Simulation summary

HgPb2Br4 (C2/m, no. 12), neutral V_Pb defect, relative to the pure elements, supercell of 35 atoms by r2SCAN meta-GGA → defect formation energy 1.79 eV